Simulation summary

*CH₃NC(CH)O → *CH₃NC(C)O + *H over Ru(10-11) by RPBE//rev-vdW-DF2 (remark: not checked against measurements) → ΔEr (each adsorbed species calculated separately) -0.31 eV